Simulation summary

[r²SCAN] Ti2Te (I4/mmm): D(E) averaged from about 0.4 eV below to about 0.4 eV above EF = 0.805 states/eV per atom
[revTPSS] orthorhombic Mg2TiGeN4 (#31): mean atomic volume = 12 Å³/atom
[r²SCAN] rhombohedral In3AlP4 (#166), neutral H_{i}, 32-atom simulation cell: D(E) averaged from about 0.4 eV below to about 0.4 eV above EF = 0.301 states/eV per atom
[r²SCAN] cubic NaCaCoH6 (#216), (110) surface plane, 4.9 Å slab: surface energy = 0.6 J m-2
[GGA-PBEsol] monoclinic CaZnTeO5 (#15), (110) surface plane, 10.1 Å slab: ionization energy = 6.3 eV
[GGA-PBEsol] hexagonal Cu6InGa (#187), neutral Ga_{Cu} (site 2 of 2), 24-atom simulation cell: D(E) averaged from about 0.4 eV below to about 0.4 eV above EF = 0.300 states/eV per atom
[r²SCAN] tetragonal W5As4 (#87), (110) surface plane, 20.3 Å slab: surface energy = 1.1 J m-2
[PBEsol+DMFT] MgNi4P2 (R-3m): maximum PM-phase persistent d-shell moment = 0.079 Bohr magnetons, highest instantaneous on-site magnetic moment of the d electrons = 0.987 Bohr magnetons, quasiparticle mass enhancement factor m*/mb = 1.267